Compound	Symmetry	Case	Method	Remark	Result
Nd$_{10}$Bi$_5$O$_{11}$	I4/m, tetragonal	-	r²SCAN+rVV10	4f moments left out; the magnetic order is undecided	largest atomic moment 0.21 μB; magnetisation 0.01 T; size of the spin polarisation at Fermi level 27 %
Zn5O8H8Br6	P-1	-	r²SCAN+rVV10	-	calculated Kane energy of the transition across the least direct gap 0.00 eV
MoSBr	F-43m	temperature: 900, bands: hse06, carriers: electrons, doping: 19	phonons at Γ and the response to a field (r²SCAN)	-	static permittivity, as AMSET was given it 8.2; polar phonon's effective energy 22 meV
NiNb$_8$PTe$_8$	C2/m, monoclinic	-	r²SCAN+rVV10	the magnetic order is undecided	largest atomic moment 0.13 μB; magnetisation 0.04 T; size of the spin polarisation at Fermi level 2 %; lead of parallel spins over the best other order 0.0 meV per magnetic atom
TiRuSi	Pnma	-	r2SCAN	-	density 6.79 g/cm³; energy above competing phases 55 meV/atom; cohesive energy 6.09 eV/atom; states at Fermi level 0.22 per eV per atom
Co$_3$Ni	P6$_3$/mmc, hexagonal	-	phonons alone in PBEsol, with the spins held in order, at 300 K	-	phonon-limited resistivity at 300 K 2.22 μΩ cm; phonon-limited mean free path of electrons at 300 K 65.3 nm
CoPd2	Immm	-	r2SCAN	-	volume 13.9 Å³/atom
BeGeN$_2$	Pmc2$_1$, orthorhombic	(011) surface	r2SCAN	may be polar	surface energy 2.78 J/m2
MgGa2Ge2	P-3m1	-	r²SCAN+rVV10	-	bulk modulus 62 GPa
PtSiS	Pbca, orthorhombic	(001) surface	r2SCAN	-	surface energy 0.59 J/m2
Be4Se3S	P-43m	-	HSE06	-	calculated band gap 3.43 eV
Ba$_2$MnTaO$_6$	I4/mmm, tetragonal	-	r²SCAN+U	-	free path beyond which half of the heat is carried at 300 K by the Boltzmann equation in r2SCAN+U 26.7 nm; share of the heat-carrying phonons' scattering that is by four-phonon collisions at 300 K by the Boltzmann equation in r2SCAN+U 7.4 %
Sm$_4$Ti$_3$O$_{12}$	R-3, rhombohedral	-	r2SCAN	-	bulk modulus 178 GPa
MgNbB$_4$	P6/mmm, hexagonal	(0001) surface	r2SCAN	-	surface energy 1.83 J/m2
GeB4O7	Pmn21	-	HSE06	-	volume 8.3 Å³/atom
ordered Mg$_{0.5}$Zn$_{0.5}$O	Pmc2$_1$, orthorhombic	-	r2SCAN	-	bulk modulus 137 GPa